First-principles data

formula & case & theory & remark & shortest bond length Si-Ge [Å] & longest bond length Si-Ge [Å] & bond length Si-Si [Å] & bond length Si-Mo (to the adsorbate) [Å] \\
\hline
bare Si0.5Ge0.5(100), with buckled dimers (p(2×2)) & surface Si atom (bonded to 2 Ge and Si, and to Mo of the adsorbate; 0.5 Å below the adsorbate-free surface's top heavy atom) beside reacted Mo(CO)6 (split into C5MoO5 (on Ge and Si) and CO (on Si)), coverage 0.82 per nm² & r2SCAN+rVV10 & one random arrangement of the alloy; other products may be lower & 2.34 & 2.42 & 2.37 & 2.75 \\